Computed values

* orthorhombic Cd₃MgS₂Se₂ (Amm2): DFT (PBEsol) formation energy -0.76 eV per atom
* WMo3Te8 (Pmm2): rSCAN (remark: doubtful: it includes the strain energy of another functional's geometry) formation energy -0.27 eV per atom
* trigonal Hg₂SSe (P3m1): DFT (PBE) formation energy -0.18 eV per atom
* rhombohedral SnCdPAs (R3m): PBE+D3(BJ) (remark: doubtful: it includes the strain energy of another functional's geometry) formation energy -0.04 eV per atom
* β-germanium nitride (P6₃/m): DFT (PBEsol) (remark: doubtful: it includes the strain energy of another functional's geometry) formation energy -0.19 eV per atom [experiment: Ge3N4 (phase not stated): formation enthalpy = -65.3 kJ/mol (298 K)]
* rhombohedral InBSb₂ (R3m): DFT (PBEsol) formation energy 0.45 eV per atom
* orthorhombic TaSn₂ScO₆ (Amm2): MACE-MPA-0 (machine-learned potential) formation energy -2.48 eV per atom
* orthorhombic ReMo₃Te₈ (Pmm2): r²SCAN+rVV10 formation energy -0.19 eV per atom
* perovskite cesium cadmium fluoride: DFT (PBE) (remark: doubtful: it includes the strain energy of another functional's geometry) formation energy -2.42 eV per atom
* orthorhombic SnTi₂Ba₃O₉ (Cmmm): DFT (PBE) formation energy -2.78 eV per atom
* tetragonal Sc₄AlN₅ (I4/m): PET-OMat-S (machine-learned potential) formation energy -1.75 eV per atom
* FePd3B4 (Pm): DFT (PBEsol) formation energy -0.14 eV per atom
* tetragonal magnesium peroxide (I4₁/amd): revTPSS (remark: doubtful: it includes the strain energy of another functional's geometry) formation energy -0.79 eV per atom [experiment: MgO2 (Pa-3): formation enthalpy = -148.9 kcal/mol, or -2.152 eV/atom (298 K)]
* hexagonal Ti₂Nb₃Ge₃ (P6₃/mcm): DFT (PBE) (remark: doubtful: it includes the strain energy of another functional's geometry) formation energy -0.53 eV per atom
* IrCo2Si6 (Immm): revPBE (remark: doubtful: it includes the strain energy of another functional's geometry) formation energy -0.40 eV per atom
* hexagonal aluminum phosphide (P6₃/mmc): PET-OMat-S (machine-learned potential) formation energy -0.36 eV per atom [experiment: AlP (F-43m): formation enthalpy = -164.5 kJ/mol (298 K, relative to white phosphorus)]
* tetragonal Al₁₀W₃NbTi₂ (P4mm): DFT (PBE) (remark: doubtful: it includes the strain energy of another functional's geometry) formation energy -0.20 eV per atom
* Rb2SbNbO6 (Fm-3m): DFT (PBEsol) formation energy -2.09 eV per atom
* TiMoS4 (Cm): PET-MAD-S 1.6 (machine-learned potential) (remark: doubtful: it includes the strain energy of another functional's geometry) formation energy -1.14 eV per atom
* trigonal Sn₃Si (P3m1): vdW-DF formation energy 0.14 eV per atom
* hexagonal MnSc₂SiN₄ (P6̄m2): SevenNet-l3i5 (machine-learned potential) (remark: doubtful: it relaxed to a cell whose proportions differ from the given one's by over 8%) formation energy -0.83 eV per atom
* trigonal Si₂CGe (P3m1): PBE+D3(BJ) formation energy 0.35 eV per atom
* trigonal NiRhRu₂ (P3m1): DFT (PBE) formation energy 0.04 eV per atom
* tetragonal strontium aluminum niobate (P4/mmm): DFT (PBE) (remark: doubtful: it includes the strain energy of another functional's geometry) formation energy -2.89 eV per atom